First-principles data

Compound; System; Method; Remark; Stable charge from the valence band maximum to the conduction band minimum of Si0.75Ge0.25 [e]
SiO2 on Si0.75Ge0.25(110) coherently strained to Si; Si dangling bond (backed by three Si, a centre of the Pb family) with Sb in place of the Si near the interface, 0.8 Å into the Si0.75Ge0.25 from interface 2; DFT-r2SCAN; "one site in one model; shallow levels aren't counted"; 0.00